Simulation summary

Task: estimate the AM05 result for Cs2WOBrCl4 (I4mm) (remark: doubtful: it includes the strain energy of another functional's geometry).
Answer: heat of formation -1.79 eV/atom